Q: What does RPBE give for Ru-substituting Si at the [001] symmetric tilt Σ5 (310) grain boundary in CsCl-type RuAl (A = 0.84 nm² per solute) (remark: not checked against measurements)?
A: The E_seg,min (from a substitutional site in bulk RuAl, negative if bound) is -1.63 eV.